{"formula": "amorphous WO3 with 4.1 × 10¹⁴ OH/cm² (model of W native oxide)", "case": "reaction Ru(EtCp)(dmpd) → C14H19Ru* + H* (by C-H scission; Ru(EtCp)(dmpd) = (2,4-dimethylpentadienyl)(ethylcyclopentadienyl)ruthenium), slab cell with a surface area of 1.46 nm²", "xc": "r²SCAN+rVV10", "remark": "not checked against measurements; its electronic state is in doubt; one patch of a glass that a learned potential made", "reaction energy (from the separated reactants to the adsorbed products, with the surface annealed) [eV]": 0.01}
{"formula": "amorphous HfO2 with 6.7 OH per nm²", "case": "reaction [C4H9S]* + ZrCl4 → Cl* + [C4H9S]ZrCl3 at a full inhibitor layer of butanethiol (bound by BuSH + OH* → C4H9S* + H2O; 3.3 per nm²), 1.19 nm² cell", "xc": "HSE06-D3(BJ)//r²SCAN+rVV10", "remark": "not checked against measurements; one patch of a glass that a learned potential made", "reaction energy (from the separated reactants to the separated products) [eV]": 0.42}